Calculated properties

According to r²SCAN+D3(BJ)-ATM, CsLiHgF6 (space group P312) has a theoretical energy gap of 0.0 eV. According to HSE06, HfNi$_{2}$P$_{2}$ (space group P-3m1) (fixed TaNi$_{2}$P$_{2}$ cell) has a theoretical energy gap of 0.0 eV. According to HSE06, GaSb has a theoretical energy gap of 0.7 eV. In experiments on GaSb (F-43m), the band gap is 0.7 eV (ZnS type, 298 K). At the PBEsol level, BiTeF (space group P6$_{3}$mc) shows a theoretical energy gap of 1.0 eV.